DFT results

When substitutional Si on the Ge site (SiGe) (next to 5 Ge, 3 Nb and 2 Ta) in orthorhombic Ge6NbTa2 (C222) (16.7% Si) is calculated with DFT-r2SCAN, the density of states within about 0.4 eV of the Fermi level is 0.310 states/eV per atom.

We ran optB88-vdW on substitutional Zn on the Mg site (ZnMg) (next to 10 Mg and 2 Pb) in hexagonal Mg5Pb (P-62m) (1 in 30) and found that its density of states within about 0.4 eV of the Fermi level is 0.406 states/eV per atom.

We ran DFT (LDA) on substitutional Fe on the Cu site (FeCu) in hexagonal Cu3Sn (P63/mmc) (1 in 18) and found that its density of states within about 0.4 eV of the Fermi level is 0.357 states/eV per atom, its spin polarisation near the Fermi level is -23.74 %, its net spin moment of the cell is 2.551 μB and its largest spin moment on one atom is 2.288 μB.

We ran DFT-r2SCAN on trigonal S3SeTa2Te4W2 (P3m1) and found that its density of states within about 0.4 eV of the Fermi level is 0.474 states/eV per atom.